DFT results

We ran PBEsol+DMFT on 3R-MoSe₂ (-3% strain applied along the [11-20] axis) and found that its largest lasting moment of a d shell in the paramagnet is 0.040 μB and its largest instantaneous moment of a d shell is 1.745 μB.

We ran HSE06+BSE on LaScCu2O4 (space group P-3m1) (remark: doubtful) and found that its binding energy of the lowest direct exciton is 0.527 eV, its energy of the lowest bright exciton is 3.050 eV and its refractive index at 589 nm with excitons is 2.453.

We ran OFR2 on ordered Cd₀.₂Zn₀.₈Se₀.₂Te₀.₈ (space group R3m) and found that its calculated band gap is 0.58 eV.

We ran EAM (force field) on Au₅Cu₃ (space group P4/mmm) and found that its volume is 15.1 Å³/atom.

When In₂ZrBr₆ (space group P-3m1) is calculated with rVV10, the mean electron effective mass is 0.82 m_e.

When ordered Sr₀.₅Ba₀.₅Br (space group R-3m) is calculated with LDA, the formation energy is -1.72 eV/atom.

When NaSr₂AcTe₃Se (space group Pm) is calculated with r²SCAN, the formation energy is -1.92 eV/atom.

We ran BEEF-vdW on BaRhZn2 (space group R-3m) and found that its volume is 24.5 Å³/atom.